Calculated properties

GW (G₀W₀@r²SCAN) run on SrSnO₂ (space group Pmmn) finished: calculated band gap = 2.39 eV
HSE06 run on SrPb₂CrCl₈ (space group P2/m) finished: calculated band gap = 3.06 eV
r²SCAN run on CsHgAlF₆ (space group Imma) finished: calculated band gap = 3.24 eV
HSE06 run on SrFeSi4O10 (space group P4/ncc) finished: calculated band gap = 4.22 eV